DFT results

DFT (r2SCAN) gives an O vacancy filled by one H in amorphous In-W-Zn oxide, In:W:Zn atomic ratio 3:1:2 (Zn–H–In bridge in charge state 0, Zn–H 1.67 Å, H–In 1.80 Å, min. H···O separation 2.43 Å) (remark: a learned potential made the glass) a Bader charge of H of -0.41 e.